amorphous InGaZnO_x (In/Ga/Zn molar ratio 2/1/2), In atom (bonded to 5 O at 2.08 to 2.27 Å), defect-free, quenched sample 7 by LAK on r2SCAN geometries (remark: such values missed their lab check, which had only other elements; a learned potential made the glass) => quadrupole coupling constant C_Q of ¹¹⁵In 128 MHz
amorphous InGaZnO_x (In/Ga/Zn molar ratio 1/3/2), In atom (bonded to 5 O; 3.84 Å from the defect) at interstitial H (charge -1; as a hydroxyl; nearest metals Zn at 2.7 Å, Ga at 2.7 Å, Ga at 2.9 Å, In at 2.9 Å and Ga at 3.2 Å) by HSE06 on r2SCAN geometries (remark: such values missed their lab check, which had only other elements; a learned potential made the glass; metals trap two of the electrons, and in HSE06 such forms are almost never as stable as charge +1) => quadrupole coupling constant C_Q of ¹¹⁵In 248 MHz
amorphous InGaZnO_x (In/Ga/Zn molar ratio 2/1/3), In atom (bonded to 6 O; 3.25 Å from the defect) at interstitial H (charge -1; as H on metal; nearest metals Zn at 1.7 Å, Zn at 1.7 Å, Zn at 2.5 Å, Zn at 2.7 Å and In at 3.0 Å) by r²SCAN (remark: such values missed their lab check, which had only other elements; a learned potential made the glass; usually not the lowest form at this charge; includes a lasting rearrangement of the glass) => quadrupole coupling constant C_Q of ¹¹⁵In 106 MHz, η (EFG) 0.69
non-crystalline In-Ga oxide of metal composition In:Ga = 1:1, In atom (bonded to 5 O; 3.62 Å from the defect) at interstitial H (charge +1; as a hydroxyl; nearest metals Ga at 2.4 Å, Ga at 2.5 Å, Ga at 2.5 Å, Ga at 2.6 Å and In at 3.2 Å) by LAK on r2SCAN geometries (remark: such values missed their lab check, which had only other elements; a learned potential made the glass) => quadrupole coupling constant C_Q of ¹¹⁵In 176 MHz